crystal, space group, theory, mean atomic volume [Å³/atom]
Fe3MoAl2, P3m1, PBEsol, 12